Computed values

formula; symmetry; functional; absorption cross section per unit volume of a small sphere in water from 400 to 700 nm [μm²/μm³]; absorption cross section per unit volume of a small sphere in water from 700 to 1350 nm [μm²/μm³]
Ba3Ag2Sn2; C2/m; r2SCAN; 23; 7.3
Y₂AuZn; Pm; r2SCAN; 29; 5.4
ZrV2Ga2; I4/mmm; r2SCAN; 13; 4.6
Ba2RhTiO6; Fm-3m; r2SCAN; 5.8; 1.1
Ba₂PdPt₃Sb₄; P-4m2; r2SCAN; 23; 7.9
Ca₂N; P-3m1; r2SCAN+rVV10; 8.5; 19
La₂CuAl₃; P6₃/mmc; r2SCAN; 12; 4.3
Sr₂Mg₆In₃; P-62m; r2SCAN; 19; 5.6
Nb₄Ir₅In; P4/mmm; r2SCAN; 9.3; 6.0
NbPt₁₂Zn₃; P4/mmm; r2SCAN; 11; 3.5
LaPdSb2; P4/nmm; r2SCAN+rVV10; 20; 6.4
Ca₄PtAgAu₂; R-3m; r2SCAN; 32; 8.9
Sc₂RhGe; P2₁/m; r2SCAN; 15; 4.6
TaIr₂; C2/m; r2SCAN; 7.4; 3.5
Pd2AuZn4; I4/mmm; r2SCAN; 30; 2.4
Ba₂MgPd₂; C2/m; r2SCAN; 24; 8.5
CaAu₁₁In; C2/m; r2SCAN; 27; 3.1
CuAg₂Ga₈; Immm; r2SCAN; 6.7; 1.8
YHfZn₁₇; R3m; r2SCAN; 8.7; 4.2
LaEu₂SnN; P4/mmm; r2SCAN+rVV10; 14; 5.7
YScGe; P-62m; r2SCAN; 14; 4.5
YMn₃B₂; P6/mmm; r2SCAN; 16; 6.0
Sc₆CO₅; C2/m; r2SCAN; 62; 3.2
YCu6O8Cl; Fm-3m; r2SCAN; 19; 7.8
Ti₂RuB₂; P4/mbm; r2SCAN; 9.3; 2.9
ZrZn₁₁Ga; C2/m; r2SCAN; 6.9; 3.6
LaPd₈Al₄; I4/mmm; r2SCAN; 19; 5.3
V3Mo2Rh; P4/mmm; r2SCAN; 10; 2.5
PaRuIn; C2/m; r2SCAN; 13; 4.7
ErCo3Si2; Imma; r2SCAN; 16; 5.3
ZrNi2In5; I4/mmm; r2SCAN; 11; 4.3
Ti3Nb2B6; Cmmm; r2SCAN; 12; 5.2